DFT results

Task: estimate the HSE06+D3 result for HfS2Cl2 in C2/m.
Answer: average interlayer distance d 6.340 Å

Task: estimate the r²SCAN+D3(BJ) result for Hf2TaS3Te3 in Cm.
Answer: average interlayer distance d 6.631 Å

Task: estimate the r²SCAN+D3(BJ) result for TiGeTe6 in C2/m.
Answer: average interlayer distance d 6.886 Å

Q: What does r²SCAN+D3(BJ) give for Bi2Sb4Se3Te6 in Cm?
A: The average interlayer distance d is 10.19 Å.

Q: What does r²SCAN+D3(BJ) give for Pt4SSe4Te3 in Pm?
A: The average interlayer distance d is 10.33 Å.

Q: What does r²SCAN+D3(BJ) give for TiSTe in P2/m?
A: The average interlayer distance d is 6.431 Å.

Task: estimate the HSE06+D3 result for InSbS3 in C2/m.
Answer: average interlayer distance d 9.578 Å

Task: estimate the r²SCAN+rVV10 result for a nanosheet of CuTlS in P4/nmm (2-layer stack) (remark: doubtful).
Answer: average interlayer distance d 8.353 Å